Computed values

We ran WC on Ti substituting for Ta in AlB2-type TaB2 in P6/mmm (1 in 8) and found that its density of states within about 0.4 eV of the Fermi level is 0.306 states/eV per atom. We ran PBEsol on tetragonal intermetallic MgCo3Al2 in P4/mmm and found that its lowest optical phonon at the zone centre (negative if imaginary) is 155.3 cm⁻¹. We ran HSE06 on monoclinic Ge3Si3N8 in Cc and found that its volume is 11.4 Å³/atom. When tetragonal barium bismuth phosphide (Ba4BiP) in P4/mmm is calculated with HSE06, the density of states within about 0.4 eV of the Fermi level is 0.488 states/eV per atom. When tetragonal intermetallic Sc3Pd2Ni in P4/mmm is calculated with HSE06, the density of states within about 0.4 eV of the Fermi level is 0.518 states/eV per atom. We ran r2SCAN on the (10-10) surface of hexagonal intermetallic Nb2Co3Al in P6_3/mmc (4.2 Å film) and found that its density of states within about 0.2 eV of the Fermi level is 1.240 states/eV per atom. When monoclinic scandium indium aluminum nitride (Sc4InAl2N7) in Cm is calculated with r2SCAN, the lattice constant a is 13.58 Å, the lattice constant b is 3.116 Å and the lattice constant c is 7.659 Å. When the (100) surface of Ca4GeS5 in I4 (8.9 Å film) is calculated with HSE06, the theoretical band gap is 3.23 eV. We ran vdW-DF on thallium on the tin site (Tl_Sn) in a sheet of SnPS3 (25% Tl) (remark: doubtful) and found that its electron affinity is 5.57 eV. When phosphorus on the nitrogen site (P_N) (next to 1 Al, 2 Ga and 1 Sc) in orthorhombic scandium gallium aluminum nitride (ScGa2AlN4) in Amm2 (1 in 16) is calculated with PBEsol, the theoretical widest gap near the Fermi level is 1.718 eV and the theoretical gap between filled and empty levels is 1.718 eV. We ran PBEsol on the (111) surface of body-centered cubic elemental sodium (14.5 Å film) and found that its theoretical band gap is 0.00 eV. In the lab, bulk Na (bcc, Im-3m) shows a band gap of 0 eV (a metal, no gap). We ran PBEsol on monoclinic tin germanide (Sn3Ge4) in C2/m and found that its energy of formation is 0.04 eV/atom. We ran LDA on triclinic Sn2Si4C3Ge3 in P1 and found that its density of states within about 0.4 eV of the Fermi level is 0.184 states/eV per atom. When tetragonal lanthanum lead oxide (LaPbO) in P4/nmm is calculated with TM, the theoretical band gap is 0.00 eV. We ran PBEsol on a neutral vacant strontium site (Va_Sr) in trigonal strontium zinc bismuth hydride (SrZnBiH) in P3m1 (36-atom cell, from the pure elements) (remark: doubtful) and found that its defect formation energy is 3.95 eV. When the (010) surface of monoclinic intermetallic NiCu2Sn4 in C2/m (8.2 Å film) is calculated with PBEsol, the surface energy is 0.94 J/m2. We ran r2SCAN+SOC on a neutral calcium-on-platinum antisite (Ca_Pt) (4-fold site) in tetragonal calcium rhodium platinum silicide (Ca2RhPt3Si4) in P-4m2 (40-atom cell) and found that its density of states within about 0.4 eV of the Fermi level is 0.399 states/eV per atom. When monoclinic magnesium mercury sulfide (MgHgS2) in Cm is calculated with HSE06, the theoretical band gap is 2.33 eV. We ran r2SCAN on the (100) surface of tetragonal BeTl2SiTe4 in I-42m (4.2 Å film) and found that its electron affinity is 4.64 eV. When a free-standing 2D crystal of monoclinic tantalum molybdenum rhenium sulfide (TaMoReS6) in Cm (1 layer) is calculated with LDA, the theoretical smallest direct gap is 1.334 eV. When orthorhombic intermetallic Nb11Mo in Cmmm is calculated with BEEF-vdW, the theoretical band gap is 0.00 eV. We ran WC on zirconium on the yttrium site (Zr_Y) in monoclinic intermetallic Mg5La2Y in C2/m (1 in 4) and found that its density of states within about 0.4 eV of the Fermi level is 0.844 states/eV per atom. We ran r2SCAN on Pt substituting for Rh in HfRh2Ga in I4/mmm (1 in 16) and found that its density of states within about 0.4 eV of the Fermi level is 0.287 states/eV per atom. We ran PBEsol on tetragonal intermetallic Hf2MnIr in P4/mmm and found that its volume is 16.0 Å³/atom.